| Crystal | Symmetry | System | Method | Result |
|---|---|---|---|---|
| Cd₅Sn₃Se₈ | R3̄m | - | LDA | density of states within about 0.4 eV of the Fermi energy 0.162 states/eV per atom |
| Zr₂S | P3̄m1 | - | r2SCAN-L | density of states within about 0.4 eV of the Fermi energy 0.475 states/eV per atom |
| SrPt₄Ga₂Al | R3̄m | Na incorporated on the Sr sublattice (Na_Sr), 1 in 4 | PBEsol | density of states within about 0.4 eV of the Fermi energy 0.365 states/eV per atom |
| Sr₂Zn₆In | P3̄m1 | - | WC | density of states within about 0.4 eV of the Fermi energy 0.454 states/eV per atom |
| B2 PdCu | Pm3̄m | Hf incorporated on the Cu sublattice (Hf_Cu), 12.5% Hf | vdW-DF3-opt1 | density of states within about 0.4 eV of the Fermi energy 0.302 states/eV per atom |
| MgAg₁₂Sn₃ | P4/mmm | neutral Ag monovacancy (V_Ag) (site 1 of 5), 32-atom cell | r2SCAN | density of states within about 0.4 eV of the Fermi energy 0.317 states/eV per atom |
| Y₃PdIn₅ | P31m | neutral In-on-Y antisite defect (In_Y), 27-atom cell | r2SCAN | density of states within about 0.4 eV of the Fermi energy 0.344 states/eV per atom |
| CrAg7 | Fm-3m | - | r2SCAN+rVV10 | density of states within about 0.4 eV of the Fermi energy 0.288 states/eV per atom; spin polarisation in the vicinity of the Fermi level -9.20 %; largest local magnetic moment (spin contribution) 4.173 μ_B |
| Pt₄AgTe₈ | I4̄m2 | Cl incorporated on the Te sublattice (Cl_Te) (4-fold site), 1 in 16 | OFR2 | density of states within about 0.4 eV of the Fermi energy 0.384 states/eV per atom |
| A15 V₃Ir | - | Pb incorporated on the Ir sublattice (Pb_Ir), 25% Pb | r2SCAN | density of states within about 0.4 eV of the Fermi energy 0.946 states/eV per atom |
| NbVMo₆ | Amm2 | Hf incorporated on the Nb sublattice (Hf_Nb), 1 in 4 | r2SCAN | density of states within about 0.4 eV of the Fermi energy 0.516 states/eV per atom |
| Mo₃VSe₈ | P6̄m2 | - | LDA | density of states within about 0.4 eV of the Fermi energy 0.199 states/eV per atom; spin polarisation in the vicinity of the Fermi level -9.42 %; largest local magnetic moment (spin contribution) 0.964 μ_B |
| WMoRu5Ag | Amm2 | - | HISS | density of states within about 0.4 eV of the Fermi energy 0.408 states/eV per atom |
| La₃RhAg₂In₃ | P31m | - | PBEsol | density of states within about 0.4 eV of the Fermi energy 0.872 states/eV per atom |
| InSnSb | P3m1 | Zn incorporated on the In sublattice (Zn_In), 1 in 9 | optB88-vdW | density of states within about 0.4 eV of the Fermi energy 0.438 states/eV per atom |
| MgRuNiGa | F4̄3m | - | LDA | density of states within about 0.4 eV of the Fermi energy 0.463 states/eV per atom |